We ran DD-PBE0 on an interstitial O2 molecule in amorphous In-Ga-Zn oxide (In:Ga:Zn = 3:2:1) (remark: a learned potential made the glass; not checked against measurements; it may sooner change its charge at most sites; a lower hop is often missed; one hop doesn't show how mobile it is; the sites that gave a value needn't be typical) and found that its std. dev. among sites neighboring voids of the lowest single-hop Ea for O2 migration (charge 0) is 0.31 eV.
We ran HSE06 hybrid DFT on an interstitial O2 molecule in amorphous In-Ga oxide (In:Ga = 1:1) (remark: a learned potential made the glass; not checked against measurements; only 4 of 8 sites gave a value; it may sooner change its charge at most sites; a lower hop is often missed; one hop doesn't show how mobile it is; the sites that gave a value needn't be typical) and found that its std. dev. among sites neighboring voids of the lowest single-hop Ea for O2 migration (charge 0) is 0.57 eV.
We ran r2SCAN meta-GGA on interstitial N2 in a-Ga2O3 (remark: a learned potential made the glass; not checked against measurements; a lower hop is often missed; one hop doesn't show how mobile it is) and found that its std. dev. among sites neighboring voids of the lowest single-hop Ea for N2 migration (charge 0) is 0.73 eV.
We ran DD-PBE0 on an interstitial O2 molecule in amorphous In-Ga-Zn oxide (In:Ga:Zn = 1:3:6) (remark: a learned potential made the glass; not checked against measurements; only 4 of 8 sites gave a value; it may sooner change its charge at most sites; a lower hop is often missed; one hop doesn't show how mobile it is; the sites that gave a value needn't be typical) and found that its std. dev. among sites neighboring voids of the lowest single-hop Ea for O2 migration (charge 0) is 0.97 eV.
When interstitial H2 in a-InGaZnO4 is calculated with HSE06 hybrid DFT (remark: a learned potential made the glass; not checked against measurements), the std. dev. among sites neighboring voids of the lowest single-hop Ea for H2 migration (charge 0) is 0.33 eV.
When an intact N2 molecule in the interstitial space of amorphous In–Ga–Zn oxide (In/Ga/Zn = 5/1/6) is calculated with HSE06 hybrid DFT (remark: a learned potential made the glass; not checked against measurements; a lower hop is often missed; one hop doesn't show how mobile it is), the std. dev. among sites neighboring voids of the lowest single-hop Ea for N2 migration (charge 0) is 0.36 eV.